{"compound": "HfZrIBr₃Cl₂", "space_group": "P1, #1", "method": "r2SCAN+D3(BJ)", "remark": "doubtful: the cells may differ in a second way, such as a distortion that only some of them made, so their differences needn't come from the stated change", "energy of mixing from HfZrI4Cl2 and HfZrBr4Cl2 in the C2 structure [meV/atom]": -3.697}
{"compound": "Pt₇Ni₅", "space_group": "P2/m, #10", "system": "V_Pt⁰ defect (next to 2 Ni and 10 Pt), 24-atom supercell, Pt-rich conditions", "method": "r2SCAN", "defect formation energy [eV]": 1.0}
{"compound": "Ta2Mo3CrN6", "space_group": "C2/m", "method": "MS-B86bl", "remark": "doubtful: it includes the strain energy of another functional's geometry", "energy of formation [eV per atom]": -0.4}
{"compound": "ordered Mg₀.₇₅Hg₀.₂₅Se", "space_group": "P-43m, #215", "system": "Ga_Hg defect, 1 out of 4", "method": "r2SCAN", "substitution energy [eV]": 0.2}